DFT results

| crystal | system | functional | closest bromine–oxygen distance, charge state +5 [Å] | off-center displacement of Br (charge state +5) [Å] | closest bromine–oxygen distance, charge state +3 [Å] | off-center displacement of Br (charge state +3) [Å] | closest bromine–lithium distance, charge state +1 [Å] | off-center displacement of Br (charge state +1) [Å] |
|---|---|---|---|---|---|---|---|---|
| ferroelectric LiTaO₃ | O-site Br | DD-RSH-CAM | 1.78 | 1.73 | 1.77 | 0.82 | 2.27 | 0.48 |